## rutile TiO2 [P42/mnm], point defect Mo_Ti, net charge +1, electron spin 1/2, roughly Cs local symmetry
PBEsol on HSE06 geometries results
remark: its structure isn't quite that of the measured centre
total spin-up minus spin-down population of the Mo atoms: 0.61 electrons
total spin-up minus spin-down population of the O atoms: 0.14 electrons
total spin-up minus spin-down population of the Ti atoms: 0.24 electrons